DFT results

We ran rev-vdW-DF2//r²SCAN+rVV10 on dicarbonyl(cyclopentadienyl)(ethyl)ruthenium adsorbed on a full inhibitor layer of bis(dimethylamino)dimethylsilane (bound by SiMe2(NMe2)2 → SiC6H17N2* + ½ H2; 1.9 per nm²), less one molecule per cell, on Ru (0001), bare (slab cell with a surface area of 1.57 nm²) (remark: not checked against measurements) and found that its adsorption energy for molecular (undissociated) adsorption, negative if favorable is -2.02 eV.
We ran rev-vdW-DF2//r²SCAN+rVV10 on tricarbonyl(trimethylenemethane)ruthenium adsorbed on a full inhibitor layer of 1,3-dimethylimidazol-2-ylidene (bound by IMe + H* → C5H9N2*; 0.7 per nm²) on amorphous SiO2 with 4.1 OH/nm² (slab cell with a surface area of 1.45 nm²) (remark: not checked against measurements; one patch of a glass that a learned potential made; the slab has a lower form) and found that its adsorption energy for molecular (undissociated) adsorption, negative if favorable is -0.64 eV.